DFT results

In2Mn3F8 (space group C2/m) by r2SCAN+U+rVV10 -> ∂Eg/∂p -154 meV/GPa, theoretical dE_g/d ln V 2.57 eV, theoretical direct-gap volume deformation potential aV 2.16 eV, volume scaling exponent of the magnetic moment 0.01, bulk modulus B 16.7 GPa
RuC3O3Br2 (space group C2/m) by r2SCAN+rVV10 -> ∂Eg/∂p -34.6 meV/GPa, theoretical dE_g/d ln V 0.45 eV, theoretical direct-gap volume deformation potential aV 0.53 eV, bulk modulus B 13.0 GPa
NH4B3H8 (space group Cmcm) by r2SCAN+rVV10 -> ∂Eg/∂p 42.5 meV/GPa, theoretical dE_g/d ln V -0.70 eV, theoretical direct-gap volume deformation potential aV -0.07 eV, bulk modulus B 16.6 GPa
rocksalt rubidium iodide by r2SCAN+rVV10 -> ∂Eg/∂p 191 meV/GPa, theoretical dE_g/d ln V -2.41 eV, theoretical direct-gap volume deformation potential aV -2.41 eV, bulk modulus B 12.6 GPa [lab value: pressure slope of the gap 197 meV/GPa (NaCl structure, from exciton energy shift), bulk modulus 11.07 GPa (rock salt, single crystal, 295 K, adiabatic, ultrasonic pulse)]
(HNO3)(XeF2) (space group Pnma) by r2SCAN+rVV10 -> ∂Eg/∂p -36.7 meV/GPa, theoretical dE_g/d ln V 0.57 eV, theoretical direct-gap volume deformation potential aV 0.35 eV, bulk modulus B 15.6 GPa
Ga2BiOF7 (space group Imm2) by r²SCAN -> ∂Eg/∂p 7.3 meV/GPa, theoretical dE_g/d ln V -0.48 eV, theoretical direct-gap volume deformation potential aV -1.18 eV, bulk modulus B 66.4 GPa
CdCl2 (space group R-3m) by r2SCAN+rVV10 -> ∂Eg/∂p -33.3 meV/GPa, theoretical dE_g/d ln V 0.69 eV, bulk modulus B 20.9 GPa
C5H6N4 (space group P-1) by r2SCAN+rVV10 -> ∂Eg/∂p -12.5 meV/GPa, theoretical dE_g/d ln V 0.18 eV, theoretical direct-gap volume deformation potential aV 0.18 eV, bulk modulus B 14.3 GPa
C20H20Cl2N4PtS4 (space group P-1) by r2SCAN+rVV10 -> ∂Eg/∂p -170 meV/GPa, theoretical dE_g/d ln V 1.92 eV, theoretical direct-gap volume deformation potential aV 2.20 eV, bulk modulus B 11.3 GPa
SrSiP2 (space group I-42d) by r²SCAN -> ∂Eg/∂p -111 meV/GPa, theoretical dE_g/d ln V 5.91 eV, theoretical direct-gap volume deformation potential aV 5.91 eV, bulk modulus B 53.4 GPa
Lu(OH)Se (space group P21/m) by r²SCAN -> ∂Eg/∂p -24.1 meV/GPa, theoretical dE_g/d ln V 1.72 eV, theoretical direct-gap volume deformation potential aV 0.82 eV, bulk modulus B 71.2 GPa
cobalt(II) arsenate hydroxide (Co2(AsO4)(OH)) (space group Pnnm) by r2SCAN+U -> ∂Eg/∂p -6.8 meV/GPa, theoretical dE_g/d ln V 0.60 eV, theoretical direct-gap volume deformation potential aV 0.60 eV, volume scaling exponent of the magnetic moment 0.01, bulk modulus B 88.0 GPa
Tl2SrSe2O8 (space group R-3m) by r²SCAN -> ∂Eg/∂p -115 meV/GPa, theoretical dE_g/d ln V 4.19 eV, theoretical direct-gap volume deformation potential aV 3.54 eV, bulk modulus B 36.5 GPa
InY3S6 (space group Cmc2_1) by r²SCAN -> ∂Eg/∂p -24.1 meV/GPa, theoretical dE_g/d ln V 1.61 eV, theoretical direct-gap volume deformation potential aV 2.17 eV, bulk modulus B 66.8 GPa
BiCsCl14 (space group P1) by r2SCAN+rVV10 -> ∂Eg/∂p -72.1 meV/GPa, theoretical dE_g/d ln V 0.57 eV, theoretical direct-gap volume deformation potential aV 0.32 eV, bulk modulus B 7.9 GPa
ditin trioxide (Sn2O3) (space group R-3) by r2SCAN+rVV10 -> ∂Eg/∂p -196 meV/GPa, theoretical dE_g/d ln V 4.65 eV, theoretical direct-gap volume deformation potential aV -1.47 eV, bulk modulus B 23.7 GPa